(110)-oriented Fe2CoCu surface [No. 47], 8.3 Å thick layer by revPBE -> DOS near EF (about ±0.2 eV) 1.014 states/eV per atom, spin polarization around the Fermi energy -65.21 %, largest local magnetic moment (spin contribution) 2.768 μ_B
NiPtGeSi [Pm] by PBE -> mass per unit volume 10.02 g/cm3, average nearest-neighbor distance 2.400 angstrom, a-axis length 5.485 angstrom, b 3.571 angstrom, lattice parameter c 5.997 angstrom, conventional unit-cell parameter β 90.27 degrees
AuInSn [C2/m] by PET-OMAD-S (machine-learned potential) -> bulk modulus B0 62 GPa
ZnO [No. 216], N on the O site (N_{O}), with 3.7% nitrogen by r²SCAN -> calculated widest DOS gap near the Fermi level EF 0.829 eV, calculated HOMO-LUMO energy gap ΔEHL 0.000 eV [observed: undoped ZnO (zinc blende, F-43m): band gap = 3.27 eV]